{"compound": "antifluorite Mg2Si (110)/cubic Si (110) junction, fit 3", "method": "r2SCAN+rVV10", "work of separation [J/m²]": 2.01, "shortest distance across [Å]": 2.40, "interface dipole [eV]": -1.16}
{"compound": "cubic BAs (110)/rhombohedral NaYS2 (10-14) heterointerface, fit 3", "method": "r2SCAN+rVV10 with HSE06 band edges", "valence offset (film less substrate) [eV]": 1.22, "conduction offset (film less substrate) [eV]": -0.203}
{"compound": "tetragonal HgCdTe2 (001) [zincblende (100)]/trirutile MgSb2O6 (001) heterointerface, fit 2", "method": "r2SCAN+rVV10 with HSE06 band edges", "valence offset (film less substrate) [eV]": 1.68, "conduction offset (film less substrate) [eV]": -1.16}
{"compound": "hexagonal Pm (0001)/orthorhombic RuAs2 (001) contact", "method": "r2SCAN+rVV10 with HSE06 band edges", "remark": "this method failed a lab check: a barrier's change between two metals on one substrate; 4f levels left out", "electron barrier [eV]": 0.582, "hole barrier [eV]": 0.416}
{"compound": "tetragonal AlInAs2 (001) [zincblende (100)]/cubic CsF (100) heterointerface", "method": "r2SCAN+rVV10 with HSE06 band edges", "valence offset (film less substrate) [eV]": 4.34, "conduction offset (film less substrate) [eV]": -1.60}
{"compound": "tetragonal Sr4As2O (101)/tetragonal MgF2 (100) heterointerface", "method": "r2SCAN+rVV10 with HSE06 band edges", "valence offset (film less substrate) [eV]": 6.70, "conduction offset (film less substrate) [eV]": -1.19}
{"compound": "La4Rh2Au", "space_group": "I-42d", "method": "r2SCAN meta-GGA", "density [g/cm³]": 8.35, "energy above competing phases [meV/atom]": 8, "cohesive energy [eV/atom]": 5.04, "states at Fermi level [per eV per atom]": 0.95}
{"compound": "bilayer with WSe2 on top of Mo0.25W0.75Se2", "method": "HSE06 with r2SCAN's spin-orbit shift", "theoretical lower sheet's gap [eV]": 1.74, "theoretical upper sheet's gap [eV]": 1.72}
{"compound": "I41/a ZrGeO4(001) on P42/mnm SnO2(100)", "method": "r2SCAN+rVV10", "work of separation [J/m²]": 0.632, "shortest distance across [Å]": 2.15, "interface dipole [eV]": -0.621}
{"compound": "bilayer with PtTe2 on top of HfNI", "method": "r2SCAN+rVV10", "binding energy [meV/Å²]": 14.4, "spacing [Å]": 3.86, "interface dipole [eV]": 0.136}
{"compound": "P4/nmm PaAs2(001) on P4/mmm TiAlN2(001) [rock salt (100)]", "method": "r2SCAN+rVV10", "work of separation [J/m²]": 1.88, "shortest distance across [Å]": 2.54, "contact potential [eV]": 3.05}
{"compound": "Ca (001) coating on rock salt-structured KBr (001)", "method": "r2SCAN+rVV10", "remark": "this method failed a lab check: a work of adhesion's change between two substrates", "work of separation [J/m²]": 0.240, "work of adhesion (at most twice the metal's surface energy) [J/m²]": 0.236, "contact angle [degrees]": 125}
{"compound": "hexagonal GaS (0001)/cubic Ge (111) heterointerface", "method": "r2SCAN+rVV10 with HSE06 band edges", "valence offset (film less substrate) [eV]": -1.35, "conduction offset (film less substrate) [eV]": 0.257}
{"compound": "Pm-3m TbMg(110) on Pnnm InS(100)", "method": "r2SCAN+rVV10", "remark": "this method failed a lab check: work of separation", "work of separation [J/m²]": 2.07}
{"compound": "trigonal BaZnO2 (01-12)/orthorhombic PdSe2 (001) junction", "method": "r2SCAN+rVV10", "work of separation [J/m²]": 0.717, "shortest distance across [Å]": 1.87, "interface dipole [eV]": -0.979}
{"compound": "Sc3Pt on amorphous SiO2", "method": "r2SCAN with HSE06 band edges", "remark": "a learned potential made the glass; doubtful", "hole barrier [eV]": 5.98}
{"compound": "bilayer LiPH2O2", "method": "r2SCAN+rVV10", "work of separation [J/m²]": 0.158, "shear stiffness [GPa/nm]": 25.9, "gap between the layers' outermost nuclei [Å]": 0.871}
{"compound": "monoclinic CuAl (10-1)/anti-ThCr2Si2-type La2BiO2 (101) junction, fit 2", "method": "r2SCAN+rVV10", "work of separation [J/m²]": 1.44, "shortest distance across [Å]": 1.82, "contact potential [eV]": 1.10}
{"compound": "Cu(001) on GeO2(110) (rutile structure)", "method": "r2SCAN+rVV10 with HSE06 band edges", "electron barrier [eV]": 1.16}
{"compound": "P213 CoSi(100) on Pbcn CaB2O4(101)", "method": "r2SCAN+rVV10", "remark": "this method failed a lab check: work of separation", "work of separation [J/m²]": 0.944}
{"compound": "hexagonal CuS (0001)/hexagonal C (0001) junction", "method": "r2SCAN+rVV10", "shortest distance across [Å]": 3.06}
{"compound": "Pnma GeSe(001) on Pnma GdScO3(100)", "method": "r2SCAN+rVV10 with HSE06 band edges", "remark": "4f levels left out", "valence offset (film less substrate) [eV]": 3.10, "conduction offset (film less substrate) [eV]": -1.85}
{"compound": "tetragonal HfH2 (101)/orthorhombic Ag2O3 (010) junction", "method": "r2SCAN+rVV10", "shortest distance across [Å]": 1.87, "interface dipole [eV]": -2.53}
{"compound": "Si/Si0.9375Ge0.0625 heterojunction (substrate: Si(110))", "method": "HSE06 with spin–orbit coupling", "electron barrier from the first layer into the second [eV]": 0.0144, "hole barrier from the first layer into the second [eV]": -0.0694, "theoretical first layer's gap [eV]": 1.12, "theoretical second layer's gap [eV]": 1.07}
{"compound": "(110)-oriented B2 TiCo surface", "system": "NM calculation", "method": "r2SCAN meta-GGA", "work function [eV]": 4.14}
{"compound": "P63/mmc Nb4AlC3(0001) on C2/c Bi2Se3O10(110)", "method": "r2SCAN+rVV10 with HSE06 band edges", "remark": "this method failed a lab check: a barrier's change between two metals on one substrate", "electron barrier [eV]": 2.04, "hole barrier [eV]": 2.65}
{"compound": "orthorhombic HfSi (001)/bcc W (110) junction, fit 3", "method": "r2SCAN+rVV10", "work of separation [J/m²]": 4.26, "shortest distance across [Å]": 2.51, "contact potential [eV]": -1.17}
{"compound": "tetragonal TlSe (211)/cubic RbAu (110) junction", "method": "r2SCAN+rVV10", "work of separation [J/m²]": 0.760, "shortest distance across [Å]": 2.44, "interface dipole [eV]": 2.01}
{"compound": "Ti (10-11)/single-layer MoSe2 junction", "method": "r2SCAN+rVV10", "remark": "the sheet didn't stay whole", "unrelaxed work of separation [J/m²]": 2.75, "spacing [Å]": 1.83, "work function of the contact [eV]": 4.13, "change of vacuum level on adding the sheet [eV]": 0.535}
{"compound": "WC-type MoP (10-11)/hexagonal LaGa2 (10-11) junction", "method": "r2SCAN+rVV10", "work of separation [J/m²]": 2.52, "shortest distance across [Å]": 2.45, "contact potential [eV]": 0.564}
{"compound": "Pm-3m K3OI(100) on Fd-3m Si(100)", "method": "r2SCAN+rVV10 with HSE06 band edges", "valence offset (film less substrate) [eV]": -1.76, "conduction offset (film less substrate) [eV]": -0.523}
{"compound": "Ti6ZnIn", "space_group": "P-6m2", "method": "r2SCAN meta-GGA", "shear modulus [GPa]": 43, "Young's modulus [GPa]": 113}